Q: What does r²SCAN give for an O atom (bonded to 3 In and 1 Zn at 2.00 to 2.22 Å) in amorphous In-Ga-Zn-O (In:Ga:Zn = 4:1:1) (pristine, quenched model 3) (remark: such values missed their lab check; a learned potential made the glass)?
A: The ¹⁷O C_Q is -1.69 MHz and the EFG asymmetry parameter η is 0.78.

Task: estimate the HSE06 on r2SCAN+rVV10 geometries result for polar o-HfO2 with 6.25% of the cations replaced by Sm and 1.56% of the O sites left vacant as compensation (zero stress, single Hf30Sm2O63 SQS, homogeneous polarization switching via the tetragonal phase) (remark: not checked against measurements; the tetragonal structure is distorted).
Answer: activation barrier for ferroelectric switching 65.8 meV per formula unit

Q: What does transition-state theory on r2SCAN-D4//PBE0-D3(BJ) give for the gas-phase reaction AlEtCl2 → AlHCl2 + C2H4 (remark: not checked against measurements)?
A: The log10 of the high-pressure-limit unimolecular rate constant k∞ in s⁻¹ at 200 °C is -3.1, the log10 of the high-pressure-limit unimolecular rate constant k∞ in s⁻¹ at 300 °C is -0.4 and the log10 of the high-pressure-limit unimolecular rate constant k∞ in s⁻¹ at 400 °C is 1.6.

Q: What does PBE0-D3(BJ) on r2SCAN+rVV10 geometries give for one NO molecule in organosilicate glass (SiCOH) with CH2 as a quarter of its bridges (modelled as Si32C16O48H32) (at one cell's lowest site, centred 2.3 Å from the nearest atom of the undisturbed glass, closest contact N to H 2.57 Å) (remark: not checked against measurements; the glass is a bond-switching model; the search can miss sites where the gas takes an electron or reacts)?
A: The insertion energy (from the gas phase, negative when bound) is -0.24 eV.

Task: estimate the r²SCAN result for an O atom (bonded to 3 In at 2.02 to 2.18 Å) in amorphous In-Ga-Zn oxide (In:Ga:Zn = 2:1:2) (defect-free, quenched sample 3) (remark: such values missed their lab check; a learned potential made the glass).
Answer: ¹⁷O C_Q 5.49 MHz and EFG asymmetry parameter η 0.56

Q: What does ωB97M-V//PBE0-D3(BJ) give for the gas-phase reaction NiI2 + NH3 → NiI(NH2) + HI (remark: not checked against measurements; the saddle lies below the separated products; the barrier from the reactants' complex may be much higher)?
A: The ΔH^‡ at 298 K for one step, referenced to isolated reactants is 87.4 kJ/mol, the G_TS − ΣG(separated reactants) at 298 K and 1 bar, one step is 120 kJ/mol, the G_TS − ΣG(separated reactants) at 500 K and 1 bar, one step is 143 kJ/mol and the G_TS − ΣG(separated reactants) at 700 K and 1 bar, one step is 164 kJ/mol.

Q: What does PBE0-D3(BJ) give for gaseous AsCl2(hmds) (hmds: bis(trimethylsilyl)amido)?
A: The As-Cl bond distance, center to ligand is 2.212 angstrom, the As-N bond distance, center to ligand is 1.807 angstrom, the intrinsic atomic orbital charge on the central As is 0.87 e and the atoms-in-molecules (AIM) charge of the central As atom is 1.44 e.

Q: What does HSE06 on r2SCAN+rVV10 geometries give for a polar o-phase (Pca21) HfO2 (100) film with 5 layers of metal ions and vacuum on both sides (bulk P ∥ c, clean slab) (remark: not checked against measurements)?
A: The surface formation energy (mean of both faces) is 1.51 J/m2, the E_rel (reference: bulk monoclinic P21/c) is 548.8 meV per cation, the ΔE_bulk of the parent phase relative to the m-phase (P21/c) is 72.4 meV per cation and the absolute difference in E_vac between the top and bottom surfaces is 0.00 eV.

Task: estimate the ωB97M-V//ωB97X-D3(BJ) result for the reaction GaH2Br(g) + e⁻ → GaH2⁺(g) + Br(g) + 2e⁻ (remark: not checked against measurements).
Answer: thermodynamic energy threshold E_thr at 0 K 10.85 eV

Task: estimate the transition-state theory on r2SCAN+rVV10 result for the etch step (*Si)SiF3 + HF(g) + H2O(g) → *SiH + H2O(g) + SiF4(g) (HF breaking the last Si-Si back bond, with H2O as the proton's relay) on Si(111) surface with each topmost Si atom bonded to one H atom (1.15 nm² surface cell) (remark: this method missed its lab check on barriers; a lower path may exist).
Answer: log base 10 of the per-second reaction rate constant of the adsorbed species at 25 °C -12.9, log base 10 of the per-second reaction rate constant of the adsorbed species at 250 °C -2.8 and log base 10 of the per-second reaction rate constant of the adsorbed species at 600 °C 2.4

Q: What does rev-vdW-DF2 give for the reaction Ir(Me-amd)(CO)2* + H* → Ir(CO)2* + HMe-amd* on Ir(111) (HMe-amd: N,N'-dimethylacetamidine, Me-amd: N,N'-dimethylacetamidinate) (remark: this method puts whole depositions too far uphill)?
A: The reaction energy E_rxn, non-interacting separate adsorbates is 0.02 eV.

Task: estimate the HSE06 on r2SCAN geometries result for an In atom (bonded to 6 O at 2.11 to 2.32 Å) (the lower in coupling of 2 such) in low-density non-crystalline InGaZnO4 (mass density 5.53 g/cm³) (pristine, quenched model 5) (remark: such values missed their lab check, which had only other elements; a learned potential made the glass).
Answer: QCC C_Q for In-115 -233 MHz

Q: What does ωB97M-V//ωB97X-D3(BJ) give for the gas-phase dissociation ZrCl3(NHtBu)⁺ → ZrCl3⁺ + NHtBu (remark: not checked against measurements)?
A: The dissociation energy at 0 K is 3.27 eV.

Task: estimate the ωB97X-D3(BJ) result for gaseous Rh(NH2)⁺ (quartet, cation of: amidorhodium).
Answer: zero point energy (ZPE) 0.652 eV

Task: estimate the PBEsol ΔSCF on r2SCAN+rVV10 geometries result for a Cl atom (bonded to Al and 2 Ru of the surface; one of 2 alike) of reacted SiMe2Cl2 (split into C2H6Si (on Ru) and 2 × Cl (on Al and Ru)) on bare RuAl(110) (coverage 1.00 per nm²) (remark: not checked against measurements; other products may be lower).
Answer: core-level Cl 2p3/2 binding-energy shift (relative to Cl bonded to Si in gaseous SiMe2Cl2, after adding the adsorbate-free surface's work function) -2.06 eV

Task: estimate the RPBE//r2SCAN+rVV10 result for initially bare anatase TiO2(101), after replacing 7.8 O per nm² by S (1.16 nm² surface cell).
Answer: shift of the vacuum level from the unmodified surface, relative to the potential deep in the slab 0.85 eV